Simulation summary

When W2MoN3 (P-6m2) (-1% uniaxial strain along [1-100]) is calculated with MACE-MPA-0 (machine-learned potential), the volume per atom is 9.8 Å3/atom.